| Crystal | Symmetry | Case | Method | Remark | M_tot per cell [μB] | Largest on-site spin moment [μB] |
|---|---|---|---|---|---|---|
| trigonal CsFeMo2O8 | P-3 | neutral Fe antisite on the Mo site, 36 atoms per supercell | DFT (PBEsol) | not the ground state | 17 | 3.746 |